[r²SCAN] Ta3SbS8 (P63mc): 450 nm reflectance = 35 %, 550 nm reflectance = 30 %, 633 nm reflectance = 37 %, 650 nm reflectance = 36 %
[r²SCAN] K3Ag2MgF9 (P4/mmm): 450 nm reflectance = 1 %, 550 nm reflectance = 57 %, 633 nm reflectance = 63 %, 650 nm reflectance = 62 %
[r²SCAN] Ni4Ag2Si7 (C2/m): 450 nm reflectance = 49 %, 550 nm reflectance = 53 %, 633 nm reflectance = 50 %, 650 nm reflectance = 50 %
[r²SCAN] YNiAuIn (F-43m): 450 nm reflectance = 38 %, 550 nm reflectance = 59 %, 633 nm reflectance = 63 %, 650 nm reflectance = 64 %
[r²SCAN] ZrZnIn (Cmmm): 450 nm reflectance = 46 %, 550 nm reflectance = 46 %, 633 nm reflectance = 45 %, 650 nm reflectance = 46 %
[r²SCAN] LaPt3Si (I4mm): 450 nm reflectance = 46 %, 550 nm reflectance = 53 %, 633 nm reflectance = 50 %, 650 nm reflectance = 51 %
[r²SCAN] SrAg9Zn3 (C2/m): 450 nm reflectance = 76 %, 550 nm reflectance = 82 %, 633 nm reflectance = 82 %, 650 nm reflectance = 82 %
[r²SCAN] TaNb3Ga2B2 (P3m1): 450 nm reflectance = 48 %, 550 nm reflectance = 45 %, 633 nm reflectance = 47 %, 650 nm reflectance = 48 %